Computed values

TiO2 (P42/mnm, No. 136), cleavage along the (111) plane, rutile-type structure, a corrugated cut whose sides interlock by 0.24 Å, with O outermost on both sides; DFT (r2SCAN) (remark: this cut was chosen for its relaxed work, and a flat one may break fewer bonds); rigid separation energy (at a rigid opening of 1.05 Å) 3.465 J/m²; rigid separation energy (at a rigid opening of 1.4 Å) 4.384 J/m²; rigid separation energy (at a rigid opening of 1.9 Å) 5.235 J/m²; rigid separation energy (at a rigid opening of 2.6 Å) 5.842 J/m²; rigid separation energy (at a rigid opening of 3.6 Å) 6.144 J/m²
Cu (Fm-3m, No. 225), decohesion at a (111) layer of silver atoms substituting for copper, 18.09 Ag per nm² or 1 per primitive cell of the plane, neutral cell, cut between atomic planes 2.06 Å apart; DFT (r2SCAN); rigid separation energy (at a rigid opening of 0.25 Å) 0.188 J/m²; rigid separation energy (at a rigid opening of 0.45 Å) 0.463 J/m²; rigid separation energy (at a rigid opening of 0.49 Å) 0.521 J/m²; rigid separation energy (at a rigid opening of 0.65 Å) 0.750 J/m²; rigid separation energy (at a rigid opening of 0.9 Å) 1.075 J/m²; rigid separation energy (at a rigid opening of 1.4 Å) 1.552 J/m²